DFT results

formula & symmetry & theory & result \\
\hline
monoclinic Ca5Co2Sc2O12 & C2 & r2SCAN+U & effective mass of holes in the b direction 4.6 m_0; valence-band hole effective mass at an angle of 3° to c 6.5 m_0; hole eff. mass (3° from bc-plane normal) 23 m_0 \\
Tl2MnSnTe4 & I-42m & r2SCAN+rVV10 & basal-plane hole effective mass 0.39 m_0; hole effective mass along the c axis 2.0 m_0 \\